Computed values

When aqueous [Sn(NO3)(H2O)3]⁺ (roughly square pyramidal, singlet, ligand bound by 2 O; ligand, in any protonation state: nitrate) is calculated with ωB97M-V/SMD//B3LYP-D4 with no outer waters, the lowest Wiberg bond order from Sn to the ligand's O is 0.09, the highest Wiberg bond order from Sn to the ligand's O is 0.36, the lowest Wiberg bond order from Sn to water is 0.26 and the highest Wiberg bond order from Sn to water is 0.34. When [Sn(HO2)3(OH)3]²⁻(aq) (octahedral, singlet, ligand bound by 3 O, protonated at O ×3; ligand, in any protonation state: peroxide) is calculated with ωB97M-V/SMD//B3LYP-D4 with no outer waters, the lowest Wiberg bond order from Sn to the ligand's O is 0.41, the highest Wiberg bond order from Sn to the ligand's O is 0.47, the lowest Wiberg bond order from Sn to hydroxide is 0.51 and the highest Wiberg bond order from Sn to hydroxide is 0.57.